Calculated properties

We ran DLPNO-CCSD(T)/CBS//B3LYP-D4 plus ωB97M-V/SMD solvation on the aqueous cleavage of the Si-Sn bond of SiF3-SnH3 (a cluster model of SiGeSn) by F⁻ (3 further explicit waters, etchant at 1 mol/L, an alternative to the lowest path found, associative path) (remark: this method missed its lab check; rough, as a constrained structure stands in for a saddle) and found that its Δ‡G at 25 °C (greatest increase from the reactants or any preceding local minimum) is 39.1 kJ mol⁻¹.
When the cleavage of the Si–N bond in the silicon nitride model cluster Si(OH)$_{3}$-NHSiH$_{3}$ by aqueous HF$_{2}$⁻ in the presence of NH$_{4}$⁺ (associative mechanism, 3 additional explicit waters, preformed etchant complex at 1 mol/L) is calculated with ωB97M-V/SMD//B3LYP-D4 (remark: this method missed its lab check), the ΔE$_{elec}$ of the reactant complex vs. separated reactants is -54.0 kJ mol⁻¹, the electronic energy of the first saddle point (Si–F bond formation) measured from the separated reactants is -20.5 kJ mol⁻¹, the electronic energy change from the separated reactants to the first intermediate (adduct) is -41.4 kJ mol⁻¹, the relative electronic energy of TS2 (H transfer, separated reactants as zero) is -28.7 kJ mol⁻¹, the ΔE$_{elec}$ of INT2 (adduct) vs. separated reactants is -81.6 kJ mol⁻¹ and the TS3 electronic energy (Si-N bond breaks, vs. free reactants) is -67.5 kJ mol⁻¹.
We ran scalar-relativistic r²SCAN on an isolated neutral Cr–Tc atom pair (interaction energy as a fraction of the bare internuclear repulsion, lowest state identified) (remark: not checked against measurements; r2SCAN's free Tc atom has a configuration that isn't the lowest in CCSD(T)) and found that its interatomic screening function at 0.9 Å separation is 0.00998, its interatomic screening function at 1 Å separation is 0.00639, its interatomic screening function at 1.1 Å separation is 0.00404, its interatomic screening function at 1.2 Å separation is 0.00245, its interatomic screening function at 1.3 Å separation is 0.00138 and its interatomic screening function at 1.4 Å separation is 0.000677.
When oxygen vacancy in amorphous indium–gallium oxide (In:Ga atomic ratio 3:1) (site-averaged) is calculated with DFT-HSE06 (remark: a learned potential made the glass; not checked against measurements; the RPA puts such levels lower in energy; leaves out sites that trap nothing, so probably too deep for the whole film; some of its traps are shallow in r2SCAN, and may ionise in a larger cell), the E$_{CBM}$ - E(0/2+) is -0.42 eV, the (+2/0) charge transition level below the conduction band minimum, after any downhill hop in each charge state is -0.64 eV and the ε(+2/0) below the CBM, with both charge states at the same site is -0.21 eV.
We ran r²SCAN+rVV10 on the band of the antisymmetric stretch of H bonded to B and Si (mixed with the symmetric stretch of H bonded to B and Si; one mode per cell) at the reacting site after the step B2H6(g) → BH3* + BH3(g) (at the two atoms of one dimer (bare Si and bare Ge)) on otherwise H-covered Si(001)-2×1 (2.4 nm² cell) (remark: the product may have lower forms) and found that its relative weight of the specified vibration in the band is 58 %.
When an Al vacancy in cubic ScAl (Pm$\bar{3}$m, No. 221) is calculated with r²SCAN + transition-state theory with r²SCAN vibrations (remark: this method missed its lab check on diffusion in compounds), the log10 of the defect diffusion coefficient in cm²/s at 300 °C is -17.5.
We ran harmonic transition-state theory on RPBE//rev-vdW-DF2 on the SiHN(CH$_{3}$)$_{2}$* → SiN(CH$_{3}$)$_{2}$* + H* step on ruthenium/silicon-terminated CsCl-type RuSi(110) and found that its log10 k$_{fwd}$ (s⁻¹) at 200 °C is 13.0, its log10 k$_{fwd}$ (s⁻¹) at 300 °C is 13.1, its log10 k$_{fwd}$ (s⁻¹) at 400 °C is 13.1 and its 300 °C reverse rate constant per site at unit coverages, log10(k/s⁻¹) is 8.9.
When an O atom (bonded to 4 In at 2.08 to 2.29 Å) in In-Ga-Zn oxide (amorphous, 10:1:1 metal atomic ratio) (pristine, quenched model 4) is calculated with HSE06 on r²SCAN geometries (remark: such values missed their lab check; a learned potential made the glass), the ¹⁷O C_Q is 2.91 MHz.
We ran r²SCAN+rVV10 on FE o-phase ZrO$_{2}$ (Pca2_1) containing substitutional Al (12.5% of cations, filling adjacent bc cation planes in turn) and compensating O vacancies (3.12% of O sites) (Zr$_{28}$Al$_{4}$O$_{62}$ cell at its equilibrium lattice parameters) (remark: the polar phase is strongly distorted) and found that its cell volume divided by the number of cation sites is 33.24 Å3 and its mean polar displacement of the anions from their fluorite sites is 0.181 angstrom.
When Rh5B4 (P63/mmc) is calculated with rev-vdW-DF2 (remark: has imaginary modes), the nearest-neighbor B-B distance is 2.197 angstrom, the closest B-Rh contact is 2.072 angstrom and the nearest-neighbor Rh-Rh distance is 2.721 angstrom.
When the reaction Mo(PhEt)2 → C16H19Mo* + H* (by C-H scission, on the surface's metal atoms; Mo(PhEt)2 = bis(ethylbenzene)molybdenum) at a full inhibitor layer of butanethiol (bound by BuSH → C4H9S* + ½ H2; 5.6 per nm²), less one molecule per cell, on TiN(100) (clean surface) (supercell area of 1.78 nm²) is calculated with r²SCAN+rVV10 (remark: not checked against measurements; a structure isn't fully relaxed; from a constrained structure, not a true saddle; its electronic state is in doubt; the reference layer relaxed to a lower form), the activation barrier from the adsorbed state is 3.56 eV.
When a defect pair of an O vacancy and Hf-site Al in monoclinic HfO$_{2}$ (P2$_{1}$/c, No. 14) (charge 0, spin 1/2, on the O site with 3 Hf at a mean 2.08 Å, about C1 symmetry, nucleus: Al with 5 O at 1.84 to 2.05 Å, part of the defect, 4.31 Å from the atom with the most spin) is calculated with r²SCAN on HSE06 geometries (remark: the isotropic part lacks core polarization), the a$_{iso}$(²⁷Al) is 38.7 MHz and the axial hyperfine coupling constant b of ²⁷Al with A∥ = a + 2b is 2.49 MHz.